First-principles data

Crystal, Symmetry, Case, Functional, Remark, Result, experiment
cubic CaZrF6, Fm-3m, +2.4% biaxial strain in the (001) plane, PBEsol, -, "softest optical mode frequency at q = 0 (negative if unstable) 56.91 cm⁻¹; orientationally averaged electronic relative permittivity εr,∞ 1.957; mean long-wavelength refractive index 1.399; linear birefringence (e-ray index minus o-ray index) 0.001", -
Ti2TaMo3, Cmmm, +2% uniaxial strain along [100], EAM (force field), -, softest optical mode frequency at q = 0 (negative if unstable) 88.54 cm⁻¹, -
3R-LaCuO2, -, -2.4% (0001) biaxial strain, rev-vdW-DF2, doubtful: the differences between the cells may be largely numerical noise or rounding, softest optical mode frequency at q = 0 (negative if unstable) 107.6 cm⁻¹, -
monoclinic H2 Si1 Te1, #8, -, rVV10, doubtful, softest optical mode frequency at q = 0 (negative if unstable) 106.0 cm⁻¹, -
AuAlSe2, P42/m, -, r²SCAN, -, softest optical mode frequency at q = 0 (negative if unstable) 44.55 cm⁻¹, -
tetragonal Fe2 Ti3 Zn1, #123, -, SevenNet-l3i5 (machine-learned potential), -, softest optical mode frequency at q = 0 (negative if unstable) 91.81 cm⁻¹, -
Al3InSi2O10, Pnn2, on the lattice of Al3GaSi2O10, r²SCAN, -, "softest optical mode frequency at q = 0 (negative if unstable) 45.33 cm⁻¹; orientationally averaged electronic relative permittivity εr,∞ 2.779; mean long-wavelength refractive index 1.667", -
GaAl2N3, P-3m1, -, r²SCAN, -, "softest optical mode frequency at q = 0 (negative if unstable) 161.3 cm⁻¹; average κL at room temperature 22.13 W/(m·K); lattice thermal conductivity perpendicular to the c axis at room temperature 22.98 W/(m·K); c-axis lattice thermal conductivity at room temperature 20.44 W/(m·K); isotopically pure lattice thermal conductivity κ_pure at room temperature, averaged over x, y and z 22.28 W/(m·K)", -
tetragonal S1 W1, #109, fixed NbS cell, PBEsol, -, softest optical mode frequency at q = 0 (negative if unstable) -26.81 cm⁻¹, -
rhombohedral Hf1 Mg1 N2, #166, -, LDA, -, softest optical mode frequency at q = 0 (negative if unstable) 171.5 cm⁻¹, -
tetragonal Re3 Si4, #139, -, PET-MAD-S 1.6 (machine-learned potential), -, softest optical mode frequency at q = 0 (negative if unstable) 78.30 cm⁻¹, -
Sc4Au3In, R-3m, at 3 GPa, PBEsol, -, softest optical mode frequency at q = 0 (negative if unstable) 28.80 cm⁻¹, -
ZrSe, P-6m2, on the lattice of ZrTe, HISS, -, softest optical mode frequency at q = 0 (negative if unstable) 138.2 cm⁻¹, -
tetragonal Ca1 Ni2 Zr2, #139, fixed CaZr2Ir2 cell, PET-OMat-S (machine-learned potential), -, softest optical mode frequency at q = 0 (negative if unstable) 106.6 cm⁻¹, -
MgScPt, I4mm, -, r²SCAN, -, softest optical mode frequency at q = 0 (negative if unstable) 143.2 cm⁻¹, -
zinc-blende AlN, -, -3% (001) biaxial strain, r²SCAN, -, "softest optical mode frequency at q = 0 (negative if unstable) 685.3 cm⁻¹; average κL at room temperature 365.4 W/(m·K); lattice thermal conductivity perpendicular to the c axis at room temperature 357.6 W/(m·K); c-axis lattice thermal conductivity at room temperature 381.1 W/(m·K); isotopically pure lattice thermal conductivity κ_pure at room temperature, averaged over x, y and z 366.1 W/(m·K)", "unstrained AlN (2H, P63mc): thermal conductivity = 2.85 W/(cm K); unstrained AlN (hexagonal, P63mc): thermal conductivity = 285 W/(m K); unstrained AlN (wurtzite, P63mc): thermal conductivity = 180 W/(m K) (ceramic)"
orthorhombic B1 Co1, #62, "[001], [010] shear strain component = +3%", HSE06, -, softest optical mode frequency at q = 0 (negative if unstable) 189.0 cm⁻¹, -
orthorhombic Ag2 Ga1 Zn1, #65, -, MACE-MPA-0 (machine-learned potential), -, softest optical mode frequency at q = 0 (negative if unstable) 26.69 cm⁻¹, -
tetragonal Cd1 Mg1 Se2, #123, -, WC, -, softest optical mode frequency at q = 0 (negative if unstable) 48.97 cm⁻¹, -
tetragonal O6 Pb1 Sn1 Ti2, #99, -, MACE-MPA-0+D3(BJ) (machine-learned potential), -, softest optical mode frequency at q = 0 (negative if unstable) 30.73 cm⁻¹, -
orthorhombic As2 In5 Sb3, #44, -4.5% (001) biaxial strain, BEEF-vdW, -, softest optical mode frequency at q = 0 (negative if unstable) 24.86 cm⁻¹, -
SnZrI6, R-3, -, HSE06, -, softest optical mode frequency at q = 0 (negative if unstable) 10.43 cm⁻¹, -
orthorhombic O6 Si2 Sn1, #46, -, HISS, -, softest optical mode frequency at q = 0 (negative if unstable) -50.27 cm⁻¹, -
Na2SnSTe2, P3m1, on the lattice of Ag2SnSTe2, PBEsol, -, softest optical mode frequency at q = 0 (negative if unstable) 67.38 cm⁻¹, -